the reaction CH3C(CH)CHC(CH2)CH3* → CH3C(C)CHC(CH2)CH3* + H* on Ru(0001); harmonic transition-state theory on RPBE//rev-vdW-DF2; log10 of the forward rate constant in s⁻¹ at 200 °C 11.9; log10 of the forward rate constant in s⁻¹ at 300 °C 12.2; log10 of the forward rate constant in s⁻¹ at 400 °C 12.4; log10 of the reverse rate coefficient in s⁻¹ per surface site at 300 °C, for unit coverages of the reacting species 7.8
reaction Mo((CH3)3CN)2(N(CH3)2)2* → Mo((CH3)3CN)(N(CH3)2)2* + (CH3)3CN* on Mo(110) precovered with 3.4 C2H5 per nm², 1.75 nm² cell; harmonic transition-state theory on RPBE//rev-vdW-DF2 (remark: the layer rearranges into a higher form than its reference, and a lower one may exist; may be too fast, as any rise to the separated fragments isn't counted; the reactant is unbound in this method, so this means little); log10 of the forward rate constant in s⁻¹ at 200 °C 7.0; log10 of the forward rate constant in s⁻¹ at 300 °C 8.2; log10 of the forward rate constant in s⁻¹ at 400 °C 9.0